At the TPSS level, a (001)-oriented surface of Ruddlesden-Popper distrontium titanate (#139) (12.5 Å film) shows an electron affinity of 1.9 eV.

At the hybrid DFT (HSE06) level, a (101)-oriented surface of α-cuprous aluminum tetrabromide (#112) (15.0 Å film) shows an electron affinity of 2.8 eV.

At the HSE06+D3 level, a sheet of VSe2 (R3m) (1 layer) shows an electron affinity of 5.2 eV.

According to AM05, a (112̄0)-oriented surface of CuYSe₂ (#156) (8.1 Å film) has an electron affinity of 3.0 eV.

According to hybrid DFT (HSE06), a (101̄0)-oriented surface of Al₂GaP₃ (#157) (17.3 Å film) has an electron affinity of 3.6 eV.

According to hybrid DFT (HSE06), a (010)-oriented surface of Zn₃CdS₄ (#8) (9.6 Å film) has an electron affinity of 3.4 eV.

At the HSEsol level, a (100)-oriented surface of ZnCd₂SeTe₂ (#119) (6.6 Å film) shows an electron affinity of 3.6 eV.

According to hybrid DFT (HSE06), a (112̄0)-oriented surface of GdNaSe₂ (#166) (6.2 Å film) has an electron affinity of 2.9 eV.

At the hybrid DFT (HSE06) level, a (101̄0)-oriented surface of Zn₃Cd₂MgS₆ (#157) (5.9 Å film) shows an electron affinity of 3.3 eV.

According to HISS, a (100)-oriented surface of GaCd₂AgSe₄ (#121) (12.0 Å film) has an electron affinity of 4.8 eV.

According to BEEF-vdW, a (112̄0) slab of Sr₂AsI (about 9 Å thick (on the ordered crystal's own axes), with P for the outermost As) has an electron affinity of 2.7 eV.

According to DFT (r2SCAN), a (0001)-oriented surface of SnMgP (#166) (9.1 Å film) has an electron affinity of 2.8 eV.

At the optPBE-vdW level, a (110)-oriented surface of KRb₂OCl (#63) (15.8 Å film) shows an electron affinity of 1.8 eV.

According to DFT (PBEsol), a (112̄0)-oriented surface of Zn₅SSe₃Te (#160) (6.0 Å film) has an electron affinity of 3.7 eV.

According to rVV10, a sheet of ZnPS3 (R-3) (4 layers) has an electron affinity of 4.5 eV.

According to DFT (PBEsol), a (010)-oriented surface of barium nickel tetrafluoride (#36) (14.4 Å film) has an electron affinity of 5.1 eV.